A substitutional In impurity at the Hf site complexed with the Cu interstitial in baddeleyite-type hafnium(IV) oxide (charge +1, spin 1/2, about C1 symmetry, nucleus: O with 1 Cu at 1.90 Å, 2 Hf at 2.09 to 2.17 Å and 1 In at 2.25 Å, 1.9 Å from the atom with the most spin) was studied in HSE06, where its isotropic ¹⁷O HFCC equals -34.1 MHz, its uniaxial hyperfine constant b of the oxygen-17 nucleus (A∥ = a + 2b) equals -16.5 MHz, its ¹⁷O NQCC equals -3.21 MHz, its asymmetry parameter η equals 0.43, its local spin population from Voronoi analysis equals 0.090 electrons and its l = 0 projected spin population in the atom's PAW sphere equals 0.004 electrons. Within PBEsol on HSE06 geometries, a substitutional Mn impurity at the Mg site in rock-salt magnesium monoxide (charge +2, spin 3/2, about Oh symmetry, nucleus: Mg with 6 O at 2.06 to 2.13 Å, 3.0 Å from the atom with the most spin, mean of 12 alike) (remark: the isotropic part lacks core polarization) is found to have a ²⁵Mg isotropic hyperfine coupling constant of -0.72 MHz and a ²⁵Mg axial hyperfine parameter b (A∥ = a + 2b) of -0.21 MHz. Within RPBE ΔSCF on r2SCAN+rVV10 geometries, a C atom (in C6H14NSi; bonded to 3 H and C; one of 4 alike) of reacted SiH3(NiPr2) (split into C6H14NSi (on Ru) and 3 × H (on Ru)) on clean Ru(0001) surface (adsorbed at a surface density of 0.99 × 10¹⁴ per cm²) (remark: not checked against measurements; other products may be lower; the hole is probably overscreened in this small cell; a charge-transfer final state, so the main line may lie higher) is found to have a C 1s binding energy shift with respect to C bound to 3 H and another C in gaseous SiH₃(NiPr₂) (adsorbate-free surface's work function added) of -0.73 eV. CH₂NH_ad → CH₂N_ad + H_ad on the (010) facet of ScSi terminated by both Sc and Si (axis lengths c < a < b) was studied in RPBE//rev-vdW-DF2 (remark: not checked against measurements), where its surface reaction energy ΔE, each adsorbate in its own cell equals -0.16 eV.